crystal  case  method  remark  energy of the transition state less that on the clean surface, both relative to the gas [eV]
N$_{2}$O* → NO* + N* on EtCp-precovered Ir(111) (1.9 EtCp/nm²)  1.61 nm² cell  r2SCAN+rVV10//rev-vdW-DF2  the same calculation in rev-vdW-DF2 missed its lab check on clean surfaces' barriers; the clean surface's cell may differ in width  0.04
reaction Ru(C6H6)(tmm)* → Ru(cyclo[CCHCHCHCHCH])(tmm)* + H* on Ru(0001) precovered with 10.1 H per nm²  1.59 nm² cell, tmm: trimethylenemethane  RPBE//rev-vdW-DF2  the barrier may be too high, as the path starts above the reactants' lowest state; the search may have missed a lower arrangement of the layer  0.06
surface reaction CH$_{3}$CH$_{2}$I* → CH$_{2}$CH$_{2}$I* + H* on the (111) face of rhodium at an initial methylcyclopentadienyl (MeCp) coverage of 1.9 nm⁻²  1.57 nm² cell  rev-vdW-DF2  this method missed its lab check on clean surfaces' barriers; only an estimate, as no saddle converged; a reactant or product has no intact minimum; the clean surface's cell may differ in width; further bonds break past the saddle  0.94
silicon-assisted abstraction MoBr$_{4}$* + Si* → MoBr$_{3}$* + SiBr* on Mo(110) precovered with 10.7 Si per nm²  1.12 nm² cell  RPBE//rev-vdW-DF2  the clean surface was searched harder than the layer; the clean surface's value is doubtful  2.47